[hybrid DFT (HSE06)] In3Al2Sb2As3 [R3m], +2% uniaxial strain along [1-100]: energy relative to the unstrained structure = 3.112 meV atom⁻¹, uniaxial stress (+ tensile, − compressive) = 1.691 GPa
[DFT (r2SCAN)] BeZn3Te4 [No. 115], biaxially strained by -1.2% in the (100) plane: energy relative to the unstrained structure = 2.624 meV atom⁻¹, half-trace of the in-plane stress tensor (compression negative) = -1.308 GPa
[vdW-DF-cx] NaCuC2 [No. 123], biaxially strained by +1% in the (110) plane: energy relative to the unstrained structure = 2.376 meV atom⁻¹, half-trace of the in-plane stress tensor (compression negative) = 2.271 GPa
[DFT-PBEsol] zinc-blende SiGe [F-43m], +2% biaxial strain in the (110) plane, other dimensions held: energy relative to the unstrained structure = 10.32 meV atom⁻¹, half-trace of the in-plane stress tensor (compression negative) = 3.732 GPa